* CaMg2Sb2 (P-3m1), -0.5% uniaxial strain along [11-20]: PBE average transverse strain 0.130 %
* VCo$_{3}$Si$_{8}$ (Cmmm, no. 65): MS2 (remark: doubtful: it includes the strain energy of another functional's geometry) formation energy from the elements -0.12 eV/atom
* PbSi5Ge6 (P3m1), -1% uniaxial strain along [0001]: PBE mean atomic volume 23.5 Å³ per atom
* Hg$_{2}$Zn$_{5}$S$_{6}$Te (R3m, no. 160), biaxially strained by +1% in the (0001) plane: PBEsol elastic strain energy 1.123 meV atom⁻¹, mean in-plane stress (negative in compression) 1.075 GPa
* TaAlW$_{5}$Mo (R3m, no. 160): r2SCAN formation energy from the elements 0.01 eV/atom
* CsKMgSe$_{2}$ (P$\bar{4}$m2, no. 115), 4.5 GPa: GLLB-SC (remark: doubtful) directionally averaged hole effective mass (harmonic mean) 1.346 mₑ
* KYS2 (R-3m), on the lattice of KBiS2: PBE C$_{33}$ 57.39 GPa, C$_{44}$ 18.61 GPa, Poisson's ratio (Voigt–Reuss–Hill average) 0.208, longitudinal wave speed c$_{L}$ in a polycrystal 4.727 km/s, v$_{t}$ (polycrystal) 2.870 km/s, elastic Debye temperature θ$_{D}$ 311.4 K
* PtPdSn8 (C222): PBEsol mean atomic volume 23.4 Å³ per atom
* Ag$_{3}$CdNiSe$_{4}$ (P$\bar{4}$3m, no. 215), uniaxial strain ε = +1% along [001]: SCAN magnetic moment per atom 0.14 μB/atom
* ZrTiH2 (Pmmm), +2% uniaxial strain along [010]: PBEsol calculated E$_{g}$ 0.00 eV
* Pt$_{2}$Pd$_{3}$Ge$_{2}$V$_{3}$ (P3m1, no. 156): optB86b-vdW (remark: doubtful: it includes the strain energy of another functional's geometry) formation energy from the elements 0.03 eV/atom
* MnFeNi$_{2}$ (P4/mmm, no. 123): r2SCAN (remark: not the ground state) DOS(E$_{F}$) 0.571 states/eV per atom, spin polarization near the Fermi level -51.31 %, max. atomic spin moment m$_{s}$ 3.545 μ_B
* Hf$_{2}$SnGeO$_{8}$ (Cmmm, no. 65), biaxially strained by +0.75% in the (010) plane: PBEsol mean atomic volume 11.7 Å³ per atom
* V$_{2}$N (P4$_{2}$/mnm, no. 136): SCAN calculated E$_{g}$ 0.00 eV
* Cd4S2SeTe (Pm): PET-OMAD-S (machine-learned potential) lowest Γ-point phonon frequency excluding acoustic modes (imaginary reported as negative) 25.90 1/cm
* SnReS$_{2}$Se$_{2}$ (P3m1, no. 156): MACE-MPA-0 (machine-learned potential) (remark: doubtful: it includes the strain energy of another functional's geometry) formation energy from the elements -0.06 eV/atom